Computed values

When the (110) surface of Co2PdNi (Pmmm) (6.2 Å film) is calculated with r²SCAN (remark: doubtful: it includes the strain energy of another functional's geometry), the surface energy is 1.8 J/m².